Computed values

Crystal; Case; Functional; Remark; Mean nearest-neighbour distance of antimony [Å]; Sb offset from the regular lattice position [Å]; Average first-shell distance around the replaced atom in the undoped lattice [Å]
2H-phase MoSe2 (P63/mmc) with 1% Sb-for-Se substitution (dopant concentration 3.2×10²⁰ cm⁻³); bulk layered crystal, periodic array of neutral dopants, at the undoped r2SCAN+rVV10 lattice, site symmetry 3m; r²SCAN+rVV10; not checked against measurements; 2.734; 0.26; 2.530
antimony-doped c-SrTiO3 (Pm-3m) (Sb on 12.5% of Ti sites, 2.1×10²¹ Sb atoms per cm³); periodic array of neutral dopants, at the undoped r2SCAN lattice, site symmetry m-3m; DFT-r2SCAN; "not checked against measurements; forms that distort the whole host were lower"; 1.948; 0.00; 1.953